r²SCAN run on YSc2SiC (P4/mmm) finished: bulk modulus = 104 GPa